Crystal & Space group & Case & Functional & Remark & Result & measured \\
\hline
BiMgBaH & P4/nmm, No. 129 & - & SevenNet-l3i5 (machine-learned potential) & - & elastic constant C44 13.31 GPa; Poisson's ratio (Hill average) 0.316; longitudinal speed of sound in a polycrystal 2.920 km/s; transverse speed of sound in a polycrystal 1.515 km/s; elastic Debye temperature 167.0 K & - \\
rhombohedral lanthanum gallium oxide & R-3c, No. 167 & uniaxial strain ε = -2% along [0001] & DFT (PBEsol) & - & lowest optical phonon at the zone centre (negative if imaginary) 60.15 cm⁻¹; mean lattice thermal conductivity at 300 K 3.964 W/(m K); lattice thermal conductivity across the c axis at 300 K 3.678 W/(m K); lattice thermal conductivity along the c axis at 300 K 4.535 W/(m K); mean lattice thermal conductivity at 300 K with a single isotope of each element 3.971 W/(m K) & - \\
Pd6WTa & Cmmm, No. 65 & - & vdW-DF3-opt1 & - & energy of formation -0.30 eV per atom & - \\
In4GeS3 & I4/mmm & - & PET-OMat-S (machine-learned potential) & - & bulk modulus 62 GPa & - \\
MgSrO2 & P3_121, No. 152 & - & r²SCAN+D3(BJ)-ATM & - & lowest optical phonon at the zone centre (negative if imaginary) 63.89 cm⁻¹; mean electronic relative permittivity 3.130; long-wavelength refractive index (mean over directions) 1.769; birefringence (extraordinary less ordinary index) 0.009 & - \\
Mg2NiCu3 & R-3m & on the lattice of Mg2IrCu3 & HSE06 hybrid DFT & - & density of states within about 0.2 eV of the Fermi level 0.248 states/eV per atom & - \\
rock salt zirconium(IV) carbide & - & +3% biaxial (110) strain at constant perpendicular cell length & DFT (PBEsol) & - & density of states within about 0.2 eV of the Fermi level 0.158 states/eV per atom; mean Fermi velocity 5.412 10⁵ m/s; energy relative to the unstrained cell 38.86 meV/atom; mean in-plane stress, positive in tension 15.24 GPa & - \\
WC-type molybdenum mononitride & - & +2.25% shear deformation between [1-100] and [11-20] & r2SCAN meta-GGA & - & density of states within about 0.2 eV of the Fermi level 0.535 states/eV per atom; mean Fermi velocity 6.426 10⁵ m/s; energy relative to the unstrained cell 3.682 meV/atom; shear stress 5.227 GPa & - \\
Mg3Be2Se5 & R3m, No. 160 & - & r2SCAN meta-GGA & - & hole mass (harmonic mean over directions) 0.608 m_e & - \\
PbHfSe3Te & P3m1, No. 156 & (0001) biaxial strain, ε = +1.6% & r²SCAN+D3(BJ) & - & strain normal to the (0001) plane -1.314 % & - \\
TiCrSe2 & P-31m & - & HSE06 hybrid DFT & doubtful & largest spin moment on one atom 3.762 μB & - \\
Al3CoPt2 & P4/mmm, No. 123 & uniaxial strain ε = +1.5% along [110] & r2SCAN meta-GGA & - & lattice constant a 2.856 Å; lattice constant c 9.857 Å; density 10.95 g/cm³; mean distance to the nearest neighbour 2.562 Å; shortest distance from Co to its first shell of neighbours 2.458 Å; longest distance from Co to its first shell of neighbours 2.479 Å & - \\
B20 AlPd & - & - & r2SCAN meta-GGA & - & lattice constant a 4.864 Å; density 7.698 g/cm³; mean distance to the nearest neighbour 2.555 Å & a = 4.867 Å (FeSi type (B20), high-temperature phase); AlPd (rhombohedral, R-3): density 7.75 g/cm³ (298 K, X-ray density, X-ray diffraction) \\
GaIrMgSr & R3m, No. 160 & - & MACE-MPA-0 (machine-learned potential) & - & lowest optical phonon at the zone centre (negative if imaginary) 65.74 cm⁻¹ & - \\
GaCu2Zr & Fm-3m, No. 225 & - & DFT-LDA & without LO-TO splitting & top optical phonon 219 cm⁻¹ & - \\
ordered Mg0.5Zn0.5S0.25Te0.75 & Cm, No. 8 & - & MACE-MPA-0 (machine-learned potential) & - & shear modulus (Hill average) 17.40 GPa; Young's modulus (Hill average) 45.93 GPa; Poisson's ratio (Hill average) 0.320; longitudinal speed of sound in a polycrystal 3.953 km/s; transverse speed of sound in a polycrystal 2.036 km/s; elastic Debye temperature 220.0 K & - \\